Formula & Space group & Case & Theory & Remark & Result \\
\hline
Li4Ag3 & I4/mmm & on the lattice of Mg4Ag3 & PBEsol & - & average DOS within approximately ±0.2 eV of the Fermi level 0.331 states/eV per atom \\
La3Ni2N6 & I4/mmm & at 6 GPa & PBEsol & - & volume 12.5 Å³/atom \\
Hg2NI & P6_3/mmc & - & PET-MAD-S 1.6 (machine-learned potential) & - & G_VRH 11.88 GPa; Young's modulus (Voigt–Reuss–Hill average) 33.19 GPa; C11 73.14 GPa; C12 48.22 GPa; C13 37.89 GPa; C33 90.76 GPa \\
La4CoPdSn8 & Cm & - & PET-OMat-S (machine-learned potential) & - & bulk modulus K 61 GPa \\
TaNbWMo & P4mm & - & r2SCAN & - & average DOS within approximately ±0.4 eV of the Fermi level 0.725 states/eV per atom \\
TiAuTl2 & P4/mmm & - & PBEsol & - & average DOS within approximately ±0.2 eV of the Fermi level 0.550 states/eV per atom; average Fermi velocity 4.284 10⁵ m/s \\
NbRu2Pt & P4/mmm & - & LAK & doubtful: it includes the strain energy of another functional's geometry & ΔEf -0.41 eV per atom \\
Y2O2Te & I4/mmm & +2% biaxial strain in the (110) plane & optB88-vdW & - & volume 19.9 Å³/atom \\